Computed values

We ran MACE-MPA-0 (machine-learned potential) on cubic Ba2IrZnO6 (Fm-3m) (at 6 GPa) (remark: not the ground state) and found that its lowest zone-center optical phonon frequency (negative if imaginary) is 97.05 cm-1.